{"compound": "YInOSe2", "space_group": "P4/nmm, tetragonal", "method": "r²SCAN+D3(BJ)-ATM", "average volume per atom [Å3/atom]": 21.0}